First-principles data

## Rb2InGaAs2O (Cm), at 1 GPa
WC results
electron effective mass: 0.14 m₀

## LuGaCl₆ (C2)
rev-vdW-DF2 results
electron effective mass: 0.91 m₀

## ordered Mg₀.₂₅Cd₀.₂₅Zn₀.₅S (R3m), +0.75% biaxial strain in the (0001) plane
LDA results
electron effective mass: 0.17 m₀

## ordered SrTa₀.₅Nb₀.₅NO₂ (P4bm)
GGA-PBEsol results
remark: doubtful
electron effective mass: 0.52 m₀

## Mg₂LiAlSe₄ (I4̄2m)
HSE results
electron effective mass: 0.22 m₀

## Ca4Bi2O (I4/mmm), +0.5% uniaxial strain along [100]
r²SCAN results
electron effective mass: 0.24 m₀

## α-SrSiO3 (C2/c), -1.2% uniaxial strain along [010]
GGA-PBEsol results
electron effective mass: 0.45 m₀

## C₂₄H₁₆ (P2₁), at 2 GPa
HSE06+D3(BJ) results
electron effective mass: 2.18 m₀

## C₂H₁₈HgN₂O₁₂S₂ (P1̄), at 1 GPa
LDA results
electron effective mass: 1.20 m₀

## C3H9ClSi (P21/m), +1.8% shear strain between [001] and [010]
rVV10 results
electron effective mass: 0.53 m₀

## InI3, sheet
GLLB-SC results
electron effective mass: 1.45 m₀

## Ba2Ca2AsBiS (I4mm)
HSE results
electron effective mass: 0.26 m₀